Calculated properties

When ScRu₂Ge₂ in P4/nmm is calculated with r2SCAN, the density is 7.66 g/cm³, the energy above competing phases is 176 meV/atom, the cohesive energy is 5.32 eV/atom and the states at Fermi level is 0.59 per eV per atom.

When Mg₄B₆O₁₃ in I-43m is calculated with r2SCAN, the shear modulus is 93 GPa and the Young's modulus is 238 GPa.

We ran r2SCANh on Li₇AlGe₂P₆ in P1 and found that its net magnetic moment is 0.00 μB/atom.

We ran PBE0 on Cs₂MgHfO₄ in I-4 and found that its electronic permittivity is 2.91, its lowest optical vibration at Γ is 50 cm⁻¹ and its highest vibration at Γ, with the longitudinal shift is 799 cm⁻¹.

We ran PBEsol on In₂Ti₉N₈ in R-3m and found that its volume is 10.9 Å³/atom.

We ran r2SCAN on ZnCo₂O₄ in P4₁22 and found that its bulk modulus is 211 GPa.

We ran r2SCAN+U on Fe2Cr3O12 in Pbcn and found that its free path beyond which half of the heat is carried at 300 K by the Boltzmann equation in r2SCAN+U is 37.8 nm and its share of the heat-carrying phonons' scattering that is by four-phonon collisions at 300 K by the Boltzmann equation in r2SCAN+U is 7.0 %.

When C-type Sc₂O₃ (temperature: 900, bands: hse06, carriers: electrons, doping: 19) is calculated with phonons at Γ and the response to a field (r2SCAN), the static permittivity, as AMSET was given it is 15.6 and the polar phonon's effective energy is 86 meV.

We ran r2SCAN on BiVO₄ in C2 and found that its computed least direct gap is 3.26 eV.

We ran r2SCAN+rVV10 on beta-GeBr₄ and found that its net magnetic moment is 0.00 μB/atom.

We ran perturbation theory (r2SCAN+U) on Sr₄Cu₂O₇ in P2₁/c and found that its electronic permittivity, as AMSET was given it is 6.1.

We ran r2SCAN+rVV10 on AlTiN₂ in R-3m and found that its computed band gap is 0.00 eV.